DFT results

wurtzite AlN [P63mc], Ca on Al's site next to Mg on Al's site by HSE06 (remark: shallow levels aren't counted) => most positive stable net charge 1 e, minimum stable defect charge q -2 e
β-Ga$_2$O$_3$ [C2/m], N$_{O}$-Zn$_{Ga}$ associate by HSE06 (remark: N_O–Zn_Ga(+6) is lower with its parts further apart; N_O–Zn_Ga(+6) may not be converged; shallow levels aren't counted) => most positive stable net charge 6 e
diamond-cubic Ge, N$_{Ge}$-Sn$_{Ge}$ associate by HSE06 (remark: shallow levels aren't counted) => most positive stable net charge 1 e, minimum stable defect charge q -1 e
wurtzite GaN [P6$_3$mc], Mn$_{Ga}$-Be$_{i}$ associate by HSE06 (remark: shallow levels aren't counted) => most positive stable net charge 3 e, minimum stable defect charge q 1 e
4H-SiC [P63mc], F on C's site next to Mg on Si's site by HSE06 (remark: shallow levels aren't counted) => most positive stable net charge 1 e, minimum stable defect charge q -1 e
tetragonal SrTiO$_3$ [I4/mcm], Va$_{Ti}$ center by HSE06 (remark: sensitive to the host's soft mode; the perfect host can distort, which the reference lacks; the host may rearrange around v_Ti(0); v_Ti can rearrange into a lower defect; shallow levels aren't counted) => most positive stable net charge 0 e
HfO2 [Pca21], W on Hf's site by HSE06 (remark: shallow levels aren't counted) => most positive stable net charge 2 e
hexagonal La$_2$O$_3$, Y$_{La}$-O$_{i}$ associate by HSE06 (remark: shallow levels aren't counted) => most positive stable net charge 2 e, minimum stable defect charge q -2 e
cubic Sc2O3 [Ia-3], Al on Sc's site next to N on O's site by HSE06 (remark: Al_Sc–N_O(+5) can rearrange into a lower defect; the host may rearrange around Al_Sc–N_O(+5); shallow levels aren't counted) => most positive stable net charge 5 e
alpha-quartz SiO2 [P3221], B on Si's site by HSE06 (remark: shallow levels aren't counted) => most positive stable net charge 1 e, minimum stable defect charge q -1 e
monoclinic ZrO$_2$, C$_{O}$-Cl$_{O}$ associate by HSE06 (remark: the host may rearrange around C_O–Cl_O(+7); C_O–Cl_O(+7) may not be converged; a level of C_O–Cl_O may be missing; shallow levels aren't counted) => most positive stable net charge 7 e
diamond cubic Si [Fd-3m], N on Si's site next to S on Si's site by HSE06 (remark: shallow levels aren't counted) => most positive stable net charge 1 e, minimum stable defect charge q 0 e